DFT results

Within PBEsol, Zr₂PdGa (P4/mmm) is found to have a D(E) averaged from about 0.2 eV below to about 0.2 eV above EF of 0.656 states/eV per atom.